First-principles data

r2SCAN+rVV10 gives HfZnCuCsS$_4$ (space group Ama2, no. 40) a formation energy of -1.2 eV/atom. r²SCAN predicts that the silver niobium oxide Ag$_2$Nb$_2$O$_7$ (space group R3m, no. 160) has a formation energy of -1.8 eV/atom.